Simulation summary

Formula & Space group & System & Method & Remark & Result \\
\hline
ZnPtF$_6$ & R$\bar{3}$ & uniaxial [11$\bar{2}$0] strain of -1% & WC & doubtful & m$_h$* (harmonic average over directions) 3.219 m₀ \\
hexagonal La$_2$O$_2$S & - & (10$\bar{1}$0) biaxial strain, ε$_∥$ = +2.4%, ε$_⊥$ = 0 & PBEsol & - & m$_h$* (harmonic average over directions) 1.402 m₀; strain energy 15.27 meV/atom; ⟨σ$_∥$⟩ (tension positive) 5.214 GPa \\
RbNaO$_8$Br$_2$ & R3m & - & PBE+D3(BJ) & doubtful & m$_h$* (harmonic average over directions) 3.111 m₀ \\
OsPSb & Pmn2$_1$ & - & PBE & doubtful & m$_h$* (harmonic average over directions) 0.922 m₀ \\
CdZnCl$_4$ & - & freestanding sheet, both in-plane lattice constants changed by +1.2% & PBE & doubtful & m$_h$* (harmonic average over directions) 1.391 m₀ \\
ScN & P63/mmc & +2.25% shear strain between [0001] and [1-100] & LDA & doubtful: the gap is so narrow that the bands may be inverted & m$_h$* (harmonic average over directions) 0.328 m₀ \\
hexagonal La2O3 & P-3m1 & - & r²SCAN & doubtful & m$_h$* (harmonic average over directions) 1.984 m₀ \\
HfSi$_2$GeO$_8$ & P2/m & - & PBE & - & m$_h$* (harmonic average over directions) 1.569 m₀ \\
HfSi2C3 & P3m1 & - & PBE & - & m$_h$* (harmonic average over directions) 2.219 m₀ \\
Zn$_4$SnSiO$_8$ & I$\bar{4}$ & - & PBEsol & doubtful & m$_h$* (harmonic average over directions) 3.190 m₀ \\
SnGe$_2$STe$_2$ & Cm & uniaxial [010] strain of +1% & PBE & doubtful & m$_h$* (harmonic average over directions) 0.173 m₀ \\
SnGeSeTe & R3m & -1% biaxial strain in the (11-20) plane & PBE & doubtful: the gap is so narrow that the bands may be inverted & m$_h$* (harmonic average over directions) 0.144 m₀ \\
Sc$_4$InN$_5$ & C2/m & +1% (001) biaxial strain & r²SCAN & - & m$_h$* (harmonic average over directions) 0.584 m₀; strain energy 2.846 meV/atom; ⟨σ$_∥$⟩ (tension positive) 4.132 GPa \\
RbCdF3 & Pm-3m & -0.75% biaxial strain in the (110) plane & PBE & doubtful & m$_h$* (harmonic average over directions) 0.990 m₀ \\
Ba$_2$ZrTiO$_6$ & P4/mmm & uniaxial [110] strain of -1.5% & r²SCAN & doubtful & m$_h$* (harmonic average over directions) 1.259 m₀ \\
CdSnO$_3$ & R32 & (0001) biaxial strain, ε$_∥$ = +3%, ε$_⊥$ = 0 & r²SCAN & doubtful & m$_h$* (harmonic average over directions) 1.533 m₀ \\